DFT results

Formula & Symmetry & System & Theory & Result \\
\hline
cubic Li$_{3}$Sn & Fm-3m, cubic & wavelength: 555, thickness: 10 & PBEsol & redness a* 24; yellowness b* -44; chroma C* 50; share of sunlight that a flat surface absorbs 35 %; transmittance of daylight through a film 10 nm thick 86 %; width of the hyperbolic range of photon energy 0.00 eV \\
cubic LiMgAuIn & F-43m, cubic & wavelength: 633, thickness: 10 & PBEsol & redness a* -12; yellowness b* -13; chroma C* 18; share of sunlight that a flat surface absorbs 33 %; transmittance of daylight through a film 10 nm thick 28 %; width of the hyperbolic range of photon energy 0.00 eV \\
trigonal ordered Ba$_{0.5}$Sr$_{0.5}$CuSi & P-3m1, trigonal & wavelength: 633, thickness: 10 & r2SCAN & redness a* -6; yellowness b* 17; chroma C* 18; share of sunlight that a flat surface absorbs 42 %; transmittance of daylight through a film 10 nm thick 49 %; width of the hyperbolic range of photon energy 0.20 eV \\
trigonal Ca$_{2}$HfN$_{2}$H & P-3m1, trigonal & wavelength: 1550, thickness: 10 & r2SCAN & redness a* -4; yellowness b* 9; chroma C* 10; share of sunlight that a flat surface absorbs 57 %; transmittance of daylight through a film 10 nm thick 62 %; width of the hyperbolic range of photon energy 0.14 eV \\
orthorhombic NaHg & Cmmm, orthorhombic & wavelength: 800, thickness: 10 & PBEsol & redness a* 0.00; yellowness b* 1; chroma C* 1; share of sunlight that a flat surface absorbs 26 %; transmittance of daylight through a film 10 nm thick 39 %; width of the hyperbolic range of photon energy 0.13 eV \\
purple plague (AuAl$_{2}$) & - & wavelength: 633, thickness: 10 & PBEsol & redness a* 13; yellowness b* -28; chroma C* 31; share of sunlight that a flat surface absorbs 31 %; transmittance of daylight through a film 10 nm thick 56 %; width of the hyperbolic range of photon energy 0.00 eV \\
Dy2ZrS4 & Cmmm & wavelength: 555, thickness: 200 & PBEsol & redness a* 9; yellowness b* -17; chroma C* 20; share of sunlight that a flat surface absorbs 60 %; transmittance of daylight through a film 200 nm thick 3 %; width of the hyperbolic range of photon energy 0.21 eV \\
cubic LiIrSb & F-43m, cubic & wavelength: 633, thickness: 10 & PBEsol & redness a* 2; yellowness b* 2; chroma C* 3; share of sunlight that a flat surface absorbs 31 %; transmittance of daylight through a film 10 nm thick 34 %; width of the hyperbolic range of photon energy 0.00 eV \\